DFT results

When the (21-30) surface of Mg<sub>3</sub>Pt<sub>5</sub>B [P6<sub>3</sub>/mcm] is calculated with r2SCAN (remark: perhaps lowered by a distortion), the surface energy is 1.1 J/m2.
When CsAg<sub>2</sub>VO<sub>4</sub> [I-42m] is calculated with r2SCAN+rVV10, without spin-orbit coupling, averaged at 300 K, over all directions, the mean hole mass is 1.49 mₑ.
We ran PBE0 on LiCaLaWO<sub>6</sub> [Pc] and found that its computed least direct gap is 5.70 eV and its density is 6.34 g/cm³.
We ran r2SCAN on the (110) surface of MgFe2O4 [Imma] and found that its surface energy is 1.4 J/m2.
We ran r2SCAN+rVV10 on Rb<sub>3</sub>Li<sub>2</sub>CuZn<sub>3</sub>TeS<sub>5</sub> [Imm2] and found that its density is 4.08 g/cm³ and its cohesive energy is 3.32 eV/atom.
When Ti<sub>2</sub>TaN<sub>3</sub> [P6<sub>3</sub>/mmc] (non-spin-polarized) is calculated with r2SCAN, the density is 8.95 g/cm³, the cohesive energy is 7.01 eV/atom and the states at Fermi level is 0.321 per eV per atom.
We ran r2SCAN on the (210) surface of Ca<sub>7</sub>PbO<sub>8</sub> [Fm-3m] and found that its surface energy is 1.0 J/m2.
When Tl<sub>2</sub>MgS<sub>2</sub> [Ibam] is calculated with r2SCAN+rVV10, the computed band gap is 1.7 eV.
When the (110) surface of RuIr<sub>2</sub>O<sub>6</sub> [P4<sub>2</sub>/mnm] (slab: large) is calculated with r2SCAN, the adsorption energy of H2O by r2SCAN is -1.58 eV, the adsorption energy of NH3 by r2SCAN is -2.26 eV and the adsorption energy of H2O less that of NH3 by r2SCAN is 0.69 eV.
We ran r2SCAN+U on Ni3CoO4 [R-3m] and found that its computed band gap is 2.9 eV.
When Ba2Y2Si2O9 [P21/c] is calculated with r2SCAN0, the computed band gap is 7.3 eV.
We ran PBEsol on the (0001) surface of Na2TlHf6N9 [P-31m] and found that its surface energy is 0.4 J/m2.
We ran r2SCAN on the (101) surface of Cu<sub>2</sub>BeSiTe<sub>4</sub> [I-4] and found that its surface energy is 0.4 J/m2.
When LuW<sub>2</sub>SiS<sub>7</sub> [P312] is calculated with HSE06+D3, the computed band gap is 1.3 eV.
When the (100) surface of ReIrPt [Pnma] is calculated with r2SCAN+rVV10, the work function is 5.2 eV.
We ran r2SCAN on LaWO<sub>4</sub> [Cmc2<sub>1</sub>] and found that its volume is 14 Å³/atom.